Computed values

Q: What does DFT (PBE) give for Y2InGaAl2N6 (space group No. 1)?
A: The energy of formation is -0.96 eV per atom.

In experiments on HgSe (F-43m), the formation enthalpy is -60 kJ/mol (α, 298.15 K, third-law evaluation, gas flow vapour pressure).
Task: estimate the DFT-LDA result for zinc-blende mercury(II) selenide (space group No. 216) (remark: doubtful: it includes the strain energy of another functional's geometry).
Answer: energy of formation -0.16 eV per atom